compound	space group	case	functional	remark	result
4H-SiC	P6$_3$mc, no. 186	complex formed by the nitrogen interstitial and the nitrogen interstitial (N$_{i}$–N$_{i}$), 4H polytype, charge -2, on the C site with 4 Si at 1.88 to 1.90 Å, atom: N with 1 C at 1.44 Å and 2 Si at 1.67 to 1.75 Å, part of the defect	PBEsol ΔSCF on r2SCAN geometries	such values missed their lab check	N 1s XPS chemical shift vs. N on the C site (q = +1) -3.22 eV
amorphous mixed oxide of indium, gallium and zinc in the atomic proportions 3:1:2	-	O atom (neighbours Zn at 1.98 Å (which has 5 O), In at 2.06 Å (5 O), In at 2.18 Å (5 O); 3.78 Å from the defect) at an O vacancy with one H 4.4 Å away (charge -1; as H on metal; the missing O was bonded to 3 In; the metals nearest to the vacant site are In at 1.5 Å, In at 2.2 Å, Ga at 2.5 Å, In at 2.7 Å and In at 3.5 Å)	r²SCAN	such values missed their lab check; a learned potential made the glass; it may ionize in a larger cell; metals trap two of the electrons, and in HSE06 such forms are almost never as stable as charge +1; includes a lasting rearrangement of the glass	¹⁷O C_Q 5.31 MHz; asymmetry η$_Q$ of the quadrupole coupling tensor 0.50
the reactant complex of the gas-phase oxidative addition IrH(PF3)3 + CH3CH2I → IrH(C2H5)I(PF3)3	-	singlet	ωB97X-D3(BJ)	-	C-I bond length (bond that breaks during the reaction) 2.13 Å; C-I MBO (bond broken on reaction) 0.99; iridium–carbon distance for the bond that the reaction forms 3.76 Å; Mayer bond order of the new Ir–C bond made by the reaction 0.00; iridium–iodine distance for the bond that the reaction forms 2.68 Å; Mayer bond order of the new Ir–I bond made by the reaction 0.46
single F-for-O substitution in an amorphous oxide with cation composition In:Ga:Zn = 10:1:1	-	O site, host d(O–In) = 2.09, 2.15, 2.26, 2.42 Å, E$_F$ = E$_{CBM}$, μ = ½E(F$_2$) and ½E(O$_2$)	HSE06 (relaxed in HSE06)	a learned potential made the glass; not checked against measurements; one site in one model; the ion has left its site, so it's more like an interstitial near a neutral vacancy	formation energy of the defect in the -1 charge state 0.50 eV
Ru(0001) with 1.0 I per nm² on its terrace	-	etch step *RuI + *I → RuI2(g) (the Ru is an adatom, and takes I from the terrace), 1.01 nm² cell	RPBE//r2SCAN+rVV10	not checked against measurements; its electronic state is in doubt; the initial surface has a lower form	activation energy E$_a$ 0.04 eV
the aqueous cleavage of the Ge-Ge bond of Ge(GeH3)(OH)2-GeH3 (a cluster model of germanium) by F⁻	-	1 further explicit water, etchant at 1 mol/L, associative path	PBE0-D3(BJ)/SMD//B3LYP-D4	this method missed its lab check; with so few waters the separated reactants lie too high, so the etchant seems too reactive	Gibbs free energy of the product complex relative to the separated reactants at 25 °C 8.4 kJ/mol
the aqueous cleavage of the Si-O bond of Si(OH)3-OPO(OH)2 (a cluster model of phosphosilicate glass) by HF with H3PO4	-	3 further explicit waters, etchant at 1 mol/L, its parts already together, an alternative to the lowest path found, associative path	PBE0-D3(BJ)/SMD//B3LYP-D4	this method missed its lab check	Gibbs free energy of activation ΔG‡ at 25 °C for the greatest climb from the reactants or any previously reached minimum 47.4 kJ/mol
transition state of the gas-phase abstraction Ru(cod)(CO)3 + H → Ru(cyclo[CH2CH2CHCHCH2CHCHCH])(CO)3 + H2	-	doublet path; cod: 1,5-cyclooctadiene	ωB97X-D3(BJ)	-	r(C–H) for the bond being broken 1.27 Å; MBO(C–H) for the breaking bond 0.58; forming-bond distance r(H–H) 1.04 Å; Mayer bond order of the forming H-H bond 0.39
rutile GeO$_2$	-	germanium-site osmium (OsGe), charge 0, spin 1, about D2h symmetry, nucleus: Os with 6 O at 1.95 to 1.97 Å, part of the defect and with the most spin	PBEsol on HSE06 geometries	transition-metal guests' couplings missed their lab check; the orbital term is left out, and may be large; the isotropic part lacks core polarization	Os-189 anisotropic HFCC b (A∥ = a + 2b) 41.4 MHz
Ge–Si bond cleavage in Ge(OH)$_3$-SiH$_3$ (a cluster model of SiGe) by aqueous F⁻ in the presence of NH$_4$⁺	-	associative route in 1 M pre-associated etchant with 3 extra explicit solvent waters	r2SCAN-D4/SMD//B3LYP-D4	this method missed its lab check; ωB97M-V's barriers for Ge and SiGe are far above those from measured etch rates	Gibbs free energy of activation ΔG‡ at 25 °C for the greatest climb from the reactants or any previously reached minimum 146.2 kJ/mol; log10(k$_{Eyring}$/s⁻¹) per bond at 25 °C with 1 mol/L pre-associated etchant -12.8
α-cristobalite SiO2(101) with 4.9 single silanols per nm²	-	band of the N-H stretch of NH bonded to C and Hf (one mode per cell) at the reacting site after the step O-HfCl3* + MeNH2 → O-HfCl2(NHMe)* + HCl (earlier: HfCl4 binds at O-H and loses Cl as HCl), 1.6 nm² cell	GGA-PBEsol	not checked against measurements; another conformer than in r2SCAN+rVV10; the product may have lower forms	IR intensity per cell with the field normal to the surface 5.4 km/mol
cubic ordered In$_{0.25}$Al$_{0.75}$P	P$\bar{4}$3m, no. 215	cobalt interstitial (Co$_{i}$), ordered alloy	r²SCAN	a lower state may be missing	number of unpaired electrons in the +2 charge state 3; number of unpaired electrons in the +1 charge state 2; number of unpaired electrons in the 0 charge state 1; number of unpaired electrons in the -1 charge state 0.0; μ_Co in the PAW sphere at defect charge state q = +2 2.14 μB; μ_Co in the PAW sphere at defect charge state q = +1 1.71 μB
α-Al$_2$O$_3$(0001) hydroxylated to 5.1 terminal OH/nm² and 5.1 bridging OH/nm²	-	reaction O-H* + ZnEt2 → O-ZnEt* + C2H6 (first ligand exchange), simulation cell of area 1.37 nm²	r2SCAN+rVV10	-	Zn–O interatomic distance for the new bond in the product structure 1.97 Å
Re interstitial in a-W$_{64}$B$_{20}$N$_{16}$	-	seeded in the largest open-volume sites and relaxed, site-averaged	PBEsol on r2SCAN geometries	the same calculation in r2SCAN missed its lab check; a learned potential made the glass; other atoms move most in some hops; single hops understate the barrier to diffusion	lowest barrier for a single hop 2.27 eV; saddle-point solution energy of the lowest-barrier hop vs. bulk Re 2.91 eV
silicon (111) with a full monolayer of OH, one on each top-layer atom	-	etch step (*Si)3Si(OH) + HCl(g) → (*Si)2SiCl(OH) + *SiH (HCl breaking the Si-Si back bond), in-plane cell area of 1.15 nm²	transition-state theory on HSE06-D3(BJ)//r2SCAN+rVV10	r2SCAN+rVV10 missed its lab check on barriers; a higher saddle may lie on the way; a lower path may exist; the saddle covers only a later part of the step	common logarithm of the rate in s⁻¹ per empty site for crossing the barrier from the gas at 1 Torr and 25 °C -15.1; common logarithm of the rate in s⁻¹ per empty site for crossing the barrier from the gas at 1 Torr and 250 °C -7.6; common logarithm of the rate in s⁻¹ per empty site for crossing the barrier from the gas at 1 Torr and 600 °C -3.4; log10 of the rate constant in s⁻¹ for passage from the adsorbed state through the TS at 25 °C -13.3; log10 of the rate constant in s⁻¹ for passage from the adsorbed state through the TS at 250 °C -1.9; log10 of the rate constant in s⁻¹ for passage from the adsorbed state through the TS at 600 °C 4.2
Pca2₁ HfO$_2$ with 6.25% La on cation sites, compensated by vacancies on 1.56% of O sites	-	(111) film, +3% biaxial strain, Hf$_{30}$La$_2$O$_{63}$ SQS cell, homogeneous polarization switching via the tetragonal phase	LDA	not checked against measurements; the tetragonal structure is no minimum here, so the path may pass by others	ΔE(reversed − initial), same dopant site occupancy 30.9 meV per formula unit; spontaneous polarization P$_s$ (half the switched charge along c) 41.3 μC/cm2
aq. Br$_2$ oxidation of Zn(OH)(H$_2$O)$_2$-TeH (Zn-Te bond, ZnTe cluster model)	-	stepwise oxidation mechanism, 3 additional explicit waters, etchant concentration 1 mol/L	r2SCAN-D4/SMD//B3LYP-D4	this method missed its lab check; the vibrations don't confirm a saddle; includes the metal's uptake of water; the metal may hold too few waters	Gibbs energy of the fourth transition state relative to the separated reactants (Zn-Br forms and Zn-Te breaks, 25 °C) -167.7 kJ/mol
amorphous Ga-Zn oxide (Ga:Zn = 1:2)	-	Zn atom (neighbours O at 1.93 and 1.97 Å; H at 1.64 Å; nearest metal Zn at 2.78 Å; 1.58 Å from the defect) at an O vacancy holding one H (charge 0; as H on metal; the missing O was bonded to 4 Zn; nearest metals Zn at 1.5 Å, Zn at 1.6 Å, Zn at 1.8 Å, Zn at 2.4 Å and Zn at 3.5 Å)	r²SCAN	not checked against measurements; a learned potential made the glass; the isotropic part lacks core polarization; this form is never the stable one in HSE06	zinc-67 isotropic hyperfine constant -26.4 MHz; smallest-magnitude ⁶⁷Zn A-tensor principal component -12.7 MHz; ⁶⁷Zn hyperfine principal value (intermediate in magnitude) -30.8 MHz; principal ⁶⁷Zn hyperfine coupling constant of largest magnitude -35.7 MHz
pre-reaction complex of the gas-phase protonolysis Zr(N(CH$_3$)$_2$)4 + CH$_3$OH → Zr(N(CH$_3$)$_2$)3(CH$_3$O) + HN(CH$_3$)$_2$	-	multiplicity = 1	PBE0-D3(BJ)//ωB97X-D3(BJ)	not checked against measurements	enthalpy relative to the separated reactants at 298 K -37.4 kJ/mol
Si3Ge (P-4m2) with Sb on 0.521% of the Si sites (1.9×10²⁰ cm⁻³)	-	ordered alloy, periodic array of neutral dopants, site beside 2 Si and 2 Ge, at the undoped r2SCAN lattice, a competing form, moved to the site beside 4 Si, site symmetry -42m	r²SCAN	not checked against measurements	energy relative to the lowest-energy form with site symmetry mm2 0.08 eV; average first-shell distance around antimony 2.570 Å; Sb offset from the regular lattice position 0.00 Å
amorphous gallium-zinc oxide (2:1 Ga:Zn)	-	Zn atom (bonded to 3 O and 2 H; to 4 O without the defect; 1.73 Å from the defect) at an O vacancy holding two H (charge 0; as two H on metals; the missing O was bonded to 2 Ga and 1 Zn; nearest metals Ga at 1.7 Å, Zn at 1.8 Å, Ga at 2.1 Å, Ga at 3.0 Å and Ga at 3.3 Å)	LAK on r2SCAN geometries	such values missed their lab check; a learned potential made the glass	⁶⁷Zn NMR quadrupolar coupling parameter C_Q 20.2 MHz
solid Cr(C8H12BN)(CO)3 (C8H12BN has SMILES C1=CB2CCCCN2C=C1)	-	molecular crystal, space group P21/c, 4 formula units per primitive cell	r2SCAN+rVV10//rev-vdW-DF2	the same calculation in rev-vdW-DF2 missed its lab check on differences between like compounds	magnitude of the static lattice energy (vibrations neglected) 124.4 kJ/mol; molar enthalpy of sublimation at T = 298 K 118.7 kJ/mol
shorted MIM capacitor with a wurtzite Al$_{0.67}$Sc$_{0.33}$N(0001) dielectric and Pt(111) electrodes	-	8 cation planes thick, ordered alloy with zigzag chains of the rarer cation, fcc Pt strained to fit the film, abrupt single-domain model, with Sc in place of all the outermost cations at its top interface	LDA on r2SCAN+rVV10 geometries	not checked against measurements; a band edge may be pinned at the Fermi level	shift in the average of the top and bottom electron barriers on switching the polarization from down to up 0.28 eV
an extra K atom in amorphous SnO2	-	charge +1, mean over cells	DD-PBE0 on r2SCAN geometries	not checked against measurements; a learned potential made the glass	migration energy barrier to a distance of 10 Å, referenced to the lowest site 3.74 eV